{"compound": "2H-WS2", "space_group": "P63/mmc, #194", "system": "C_S, 2H phase, experimental lattice constants, charge state -2, C_3v symmetry", "method": "hybrid DFT (HSE06)", "interatomic distance d_C–W from the defect C, averaged over 3 adjacent W atoms [Å]": 2.022}